Within DFT-PBEsol, Nb2Co8NiAl (P3m1) is found to have a cell volume per atom of 11.6 Å3/atom.
Ba2Al2O5 (No. 123) (at 20 GPa) was studied in vdW-DF2, where its hole effective mass (harmonic mean over directions) equals 1.066 mₑ.
Within DFT-PBEsol, In2GaYN4 (No. 38) is found to have a lowest optical phonon frequency at Γ (imaginary shown as negative) of 75.82 cm⁻¹.
Within RPA@r2SCAN, MgTaRuPt (No. 216) is found to have a formation energy of -0.47 eV/atom.